{"formula": "zinc-blende cadmium monosulfide", "sg": "F4̄3m, #216", "xc": "PBE+D3(BJ)", "remark": "doubtful", "average ε_∞": 6.264, "n_avg (long-wavelength limit, mean over directions)": 2.503, "lab value": "electronic permittivity = 5.27 (zincblende), refractive index = 2.5 (hawleyite, at 589 nm)"}
{"formula": "Al1 Cu1", "sg": "P1̄, #2", "case": "uniaxial [001] strain of +1%", "xc": "r²SCAN", "length of lattice vector a [Å]": 4.058, "lattice parameter b [Å]": 6.311, "cell parameter along the c axis [Å]": 6.396, "mass density [g/cc]": 5.470, "avg. NN distance r_NN [Å]": 2.454, "smallest first-neighbour distance of aluminum [Å]": 2.393, "lab value": "unstrained Al1 Cu1 (η, C2/m): density = 5.31 g/cm³"}